Simulation summary

crystal & symmetry & system & functional & remark & result \\
\hline
Zr6PdIn & Pm-3 & - & HSE & - & density of states within about 0.4 eV of the Fermi level 0.794 states/eV per atom \\
Cr2Rh5 & C2/c & - & PBEsol+DMFT & - & largest lasting moment of a d shell in the paramagnet 0.734 μB; largest instantaneous moment of a d shell 2.265 μB; mass enhancement of the quasiparticles 1.437 \\
Sr₅Zn₆ & Cmmm & neutral V_Zn center (site 2 of 3), 33-atom cell, Sr-rich & HSE & doubtful: it includes the strain energy of another functional's geometry & formation energy 0.33 eV \\
Fe₄Co & Fmmm & (001) slab, 9.9 Å film & r2SCAN+rVV10 & - & net magnetic moment 2.59 μB/atom \\
FrHPo & Amm2 & - & HSE & - & formation energy -0.55 eV/atom \\
TiTa₂ & I4/mmm & Sn_Ta center, 1 in 18 & r²SCAN & - & substitution energy -1.20 eV \\
ThSe₂Cl₂ & C2/m & sheet, 2 layers & PET-MAD-S 1.6+D3(BJ) (machine-learned potential) & - & cleavage energy 0.25 J/m2 \\
Ti₂TaRuAl₄ & Pmm2 & neutral V_Al center (site 2 of 4), 32-atom cell & r²SCAN & - & mean outward shift of the defect site's first shell of neighbours -0.008 Å; largest shift of a host atom 0.041 Å \\
ScRhAu₂ & P4/mmm & Lu_Sc center, 1 in 8 & HSE & - & density of states within about 0.4 eV of the Fermi level 0.137 states/eV per atom \\
FePtNi₂ & I4̄m2 & - & mTASK & - & density of states within about 0.2 eV of the Fermi level 0.756 states/eV per atom; mean Fermi velocity 3.047 10⁵ m/s; spin polarisation near the Fermi level -70.46 %; largest spin moment on one atom 3.450 μB \\
Fr4RbBr5 & Immm & (100) surface, 5.1 Å film & HSEsol & doubtful: it includes the strain energy of another functional's geometry & surface energy 0.15 J/m2 \\
Zr3Se & - & (110) film, about 8 Å thick, with Hf for the outermost Zr & r²SCAN & - & density of states within about 0.2 eV of the Fermi level 1.083 states/eV per atom \\
Ti₈Nb & I4/mmm & (001) slab, 4.0 Å film & GGA-PBEsol & - & density of states within about 0.2 eV of the Fermi level 1.283 states/eV per atom \\
zinc aluminum selenide & P4̄2m & neutral Alᵢ center, 56-atom cell, from the pure elements & HSE & doubtful: it includes the strain energy of another functional's geometry & formation energy 3.46 eV \\
Ti₂TaNb₈ & C2/m & (110) slab, 8.6 Å film & HISS & - & density of states within about 0.2 eV of the Fermi level 0.875 states/eV per atom \\
PtFeO₂ & R3̄m & - & GGA-PBEsol & - & density of states within about 0.2 eV of the Fermi level 0.884 states/eV per atom; mean Fermi velocity 2.224 10⁵ m/s; spin polarisation near the Fermi level -84.67 %; largest spin moment on one atom 0.905 μB \\
In₃Ga₂P₄Sb & R3m & (112̄0) slab, 4.1 Å film & r²SCAN & - & mean distance to the nearest neighbour 2.423 Å; distance between the film's outermost nuclei 3.424 Å; shortest distance between two atoms 2.279 Å \\
In₂GaN₃ & R3 & Al_Ga center (site 2 of 2), 1 in 8 & RS-DDH & - & calculated widest gap near the Fermi level 1.141 eV; calculated gap between filled and empty levels 1.141 eV \\
VMoNbS6 & - & sheet & HSE & - & ionization energy 6.25 eV \\
CoAg₂Cu₃ & P3̄m1 & - & r²SCAN & - & volume 13.5 Å³/atom \\
Ti₂Pt₂Pd & P4/mbm & (100) slab, 7.3 Å film & rMS-RPBEl & doubtful: it includes the strain energy of another functional's geometry & surface energy 2.22 J/m2 \\
BaPdI4O12 & P1 & - & GGA-PBEsol & - & lattice constant a 5.789 Å; lattice constant b 7.293 Å; lattice constant c 7.910 Å \\
ordered As₂S₁.₅Te₁.₅ & Cm & sheet, 1 layer & HSE06@PBE & - & calculated band gap 1.34 eV \\
Ga3AlPAs3 & Pmm2 & Si substituting for Al, 1 in 4 & BEEF-vdW & doubtful: it includes the strain energy of another functional's geometry & substitution energy 1.93 eV \\